compound & symmetry & system & method & remark & ¹⁴N isotropic hyperfine coupling constant [MHz] & nitrogen-14 anisotropic hyperfine parameter (A∥ − a)/2 [MHz] \\
\hline
h-BN & P63/mmc & Al on B's site next to N on B's site, at the measured lattice, charge +1, spin 1/2, about C1 symmetry, nucleus: N with 1 N at 1.38 Å and 2 B at 1.46 to 1.48 Å, 1.38 Å from the atom with the most spin & r2SCAN on HSE06 geometries & in a test radical the isotropic part was over 25% off the all-electron value & 4.65 & 6.06 \\